DFT results

crystal, symmetry, case, functional, remark, result
pristine (0001) facet of α-phase Al2O3, -, "surface Al atom (bonded to 3 O, and to N of the adsorbate; 0.3 Å above the adsorbate-free surface's top heavy atom; one of 2 alike) beside intact adsorbed SiMe2(NMe2)2, adsorbate coverage of 0.73 per nm²", HSE06 ΔSCF on r2SCAN+rVV10 geometries, "its lab check passed, but had no case like this; its calibration, in a metal, may not carry over; at best metastable, as a reacted form is lower", binding energy Eb of the aluminum 2p3/2 level with respect to the vacuum level of the surface without adsorbates (calibrated to one measured line) 78.24 eV
bare TiN (100) substrate, -, "C atom (bonded to 2 H, O and C) of intact adsorbed SiMe3(OEt), adsorbate coverage of 0.86 per nm²", r2SCAN ΔSCF on r2SCAN+rVV10 geometries, not checked against measurements; the hole is probably overscreened in this small cell, "core-level C 1s binding-energy shift (relative to C bonded to 2 H, O and C in gaseous SiMe3(OEt), after adding the adsorbate-free surface's work function) -1.29 eV; final-state (screening) part of the C 1s shift (relative to C bonded to 2 H, O and C in gaseous SiMe3(OEt), after adding the adsorbate-free surface's work function) -2.18 eV"
wurtzite gallium nitride, -, "hydrogen-silicon pair (H_{i}–Si_{Ga}), charge 0, Cs symmetry, local vibrational mode: the 2nd highest of 11", PBEsol at r2SCAN's lattice, -, harmonic wavenumber 1403 cm^-1
SiO2 on the polar faces of 4H-SiC, -, added C atom (bonded to 1 C at 1.36 Å and 2 Si at 1.78 Å; 6.1 Å into the 4H-SiC from the interface at the C face (000-1) of 4H-SiC) at interstitial C (charge 0; spin moment 2 μB; 6.1 Å into the 4H-SiC from the interface at the C face (000-1) of 4H-SiC) in a stack, PBEsol ΔSCF on HSE06 geometries, atoms' shifts narrowly missed their lab check; one small model of the interface, C 1s initial-state shift with respect to the average binding energy in the interior of the 4H-SiC without the defect -0.34 eV; final-state contribution to the C 1s core-level shift relative to the mean line inside defect-free 4H-SiC -0.08 eV
"Y–Sc co-doped polar o-phase Hf0.5Zr0.5O2 (Pca2_1) with Y on 6.25% and Sc on 6.25% of cation sites, compensated by vacancies on 3.12% of O sites", -, "σ = 0, Hf14Zr14Y2Sc2O62 SQS (one configuration), monodomain, direction 1 = longest axis, direction 3 = +P defined from the fluorite structure", r2SCAN+rVV10, the polar phase is strongly distorted; functionals disagree widely, clamped-ion piezoelectric constant e33 0.41 C m⁻²; internal-strain term of e33 0.54 C m⁻²
amorphous InGaZnO4 with an amorphous Al2O3 overlayer, -, added Cl atom (bonded to 3 Al at 2.26 to 2.44 Å; 5.2 Å into the amorphous Al2O3 from the interface) at an O vacancy with added Cl (charge +1; 5.2 Å into the amorphous Al2O3 from the interface) in a stack, PBEsol ΔSCF on HSE06 geometries, atoms' shifts narrowly missed their lab check; one small model of the interface, "EB(Cl 2p3/2) with respect to the VBM of a-InGaZnO4, calibrated with a single experimental peak 198.77 eV"
gas-phase dissociation ZnCl(acac)⁻ → Zn(acac)⁻ + Cl, -, acac: acetylacetonato, ωB97M-V//ωB97X-D3(BJ), not checked against measurements, ΔE of dissociation at 0 K 3.81 eV
amorphous In-Ga-Zn-O (In:Ga:Zn = 2:1:1), -, "In atom (bonded to 5 O at 2.02 to 2.40 Å), melt-quench model no. 7, without defects", HSE06 on r2SCAN geometries, "such values missed their lab check, which had only other elements; a learned potential made the glass", ¹¹⁵In NMR quadrupolar coupling parameter C_Q -366 MHz
substitutional Cu at a lattice site 2.3 Å below the stepped Mo(321) surface, -, -, BEEF-vdW on rescaled rev-vdW-DF2 geometries, the same calculation in rev-vdW-DF2 missed its lab check on pure metals, E_f(Cu_Mo) with respect to solid Cu and Mo 1.21 eV; energy of segregation from the corresponding site 4.0 Å deep to this site (negative if favorable) 0.12 eV
bare Ir(111) surface, -, "reaction Ti(NMe2)3* → Ti(NMe2)2* + NMe2* (further dissociation; following Ti(NMe2)4 → Ti(NMe2)3* + NMe2*; the grafted Ti is bonded to three Ir of the surface), 1.02 nm² surface cell", transition-state theory on rev-vdW-DF2//r2SCAN+rVV10, not checked against measurements, "decadic logarithm of the kinetic constant for passing over the barrier, k in s⁻¹, at 100 °C 0.5; decadic logarithm of the kinetic constant for passing over the barrier, k in s⁻¹, at 200 °C 3.1; decadic logarithm of the kinetic constant for passing over the barrier, k in s⁻¹, at 300 °C 4.9; decadic logarithm of the kinetic constant for passing over the barrier, k in s⁻¹, at 400 °C 6.1"
4H-silicon carbide, P6_3mc, "hydrogen-aluminum pair (H_{i}–Al_{Si}), 4H polytype, charge -1, spin 1/2, on the quasi-cubic site of Si, about Cs symmetry, nucleus: Si with 4 C at 1.87 to 1.91 Å and 1 H at 1.94 Å, 1.94 Å from the atom with the most spin, mean of 2 alike", r2SCAN on HSE06 geometries, this charge is never the stable one, atomic spin population (Voronoi partitioning) 0.013 electrons
a free-standing (110) film of 10 cation layers cut from rock salt (Fm-3m) MgO, -, "in-plane lattice relaxed, with areas as cut, bare", r2SCAN+rVV10, not checked against measurements, "CN_eff (cation layer 1 from the surface, two-face average) 4.0; CN_eff (cation layer 2 from the surface, two-face average) 5.8; CN_eff (cation layer 3 from the surface, two-face average) 5.9; CN_eff (cation layer 4 from the surface, two-face average) 5.9; CN_eff (cation layer 5 from the surface, two-face average) 5.9"
amorphous In-Ga-Zn-O (In:Ga:Zn = 1:1:2), -, "In atom (bonded to 4 O and 1 H; to 5 O without the defect; 2.30 Å from the defect) at an O vacancy holding one H (charge +1; as H on metal; the missing O was bonded to 2 In and 2 Zn; nearest metals Zn at 1.8 Å, In at 2.1 Å, In at 2.3 Å, Zn at 2.5 Å and In at 3.1 Å)", HSE06 on r2SCAN geometries, "such values missed their lab check, which had only other elements; a learned potential made the glass", ¹¹⁵In NMR quadrupolar coupling parameter C_Q -292 MHz
Pca2₁ HfO2 with 3.12% V on cation sites and 1.56% N on anion sites, -, "zero pressure, single Hf31VO63N SQS realization, uniform (no nucleation or domain walls) switching through the tetragonal phase", PBEsol, not checked against measurements; the tetragonal structure is distorted, polarisation switching barrier 76.2 meV per formula unit; E_reversed − E_initial (dopants fixed in place) 1.7 meV per formula unit; half the switched polarization along c 52.3 μC/cm2
single Ir atom adsorbed on a two-monolayer pseudomorphic Ir film on Ru(0001), -, -, PBEsol, not checked against measurements; the added element's arrangement is assumed, hopping diffusion barrier E_hop along the lowest-barrier direction 0.457 eV
molybdenum monocarbide (MoC), P-6m2, diffusion of interstitial hydrogen, PBEsol on rescaled r2SCAN geometries, "not checked against measurements; the barrier along one axis is at rougher settings; one hop wasn't confirmed by a DFT saddle, so a barrier may be higher", diffusion barrier along [001] without ZPE correction 0.33 eV; activation energy for migration parallel to [001] including r2SCAN zero-point energy 0.22 eV